BEEF-vdW gives cubic TlCl (Pm-3m, cubic) an isotropic shear modulus of 7.27 GPa, an isotropic Young's modulus of 19.0 GPa, an isotropic Poisson's ratio of 0.309, an elastic constant C11 of 34.8 GPa, an elastic constant C12 of 7.5 GPa and an elastic constant C13 of 7.5 GPa. When TlCl (Pm-3m) is measured, the shear modulus is 9 GPa, the Young's modulus is 24 GPa, the Poisson's ratio is 0.33, the C11 is 40.3 GPa (single crystal) and the C12 is 15.5 GPa (cubic, single crystal, 298 K).
PBE+D3 gives corundum-type Mg4Nb2O9 a calculated band gap of 3.68 eV.
BLYP predicts that Nb2CAs MAX phase (P63/mmc) (remark: without LO-TO splitting) has a highest zone-center phonon frequency of 553 cm-1.
r2SCAN+rVV10 predicts that monoclinic Na2B8O13 (P21/c, monoclinic) has a lattice constant a of 8.279 Å, a lattice constant b of 17.653 Å, a lattice constant c of 6.453 Å and a cell angle β of 99.03 degrees.
rev-vdW-DF2 predicts that Cs2Hg3S4 (Ibam) has a formation energy of -0.64 eV/atom.
HSE06 predicts that monoclinic Ba6BiB3S12 (P21/c, monoclinic) (using the r2SCAN-rVV10 relaxed structure) has a calculated least direct gap of 3.46 eV.
r2SCANh gives orthorhombic Cs2Sb (Pnma, orthorhombic) (using the r2SCAN-rVV10 relaxed structure) a calculated least direct gap of 1.15 eV.
PBE0 predicts that SrCrO4 (P21/c) has a formation energy of -2.22 eV/atom. Experimentally, it has a formation enthalpy of -1435 kJ/mol, or -2.479 eV/atom (monoclinic).